First-principles data

Q: What does PBE+D3(BJ) give for LaSbN2I2 (Pmm2, #25)?
A: The V/N is 26.6 Å^3/atom.